Calculated properties

Fe3Co4Si (I4/mmm); DFT-r2SCAN; unit cell dimension a: 3.994 Å; cell parameter along the c axis: 11.27 Å
AuAg(11-20) surface (No. 187), 4.3 Å film; DFT-r2SCAN (remark: doubtful); work function φ: 4.90 eV